4H-silicon carbide, H-vacancy pair (H_i–Vac_Si), 4H polytype, charge -1, spin 1, on the hexagonal site of Si, about C3v symmetry, nucleus: C with 3 Si at 1.83 Å, with the most spin, mean of 3 alike by DD-PBE0 on HSE06 geometries => isotropic ¹³C hyperfine coupling constant 54.0 MHz, axial component b of the carbon-13 hyperfine tensor (A∥ = a + 2b) 22.6 MHz, spin density integrated over the atom's Voronoi cell 0.504 electrons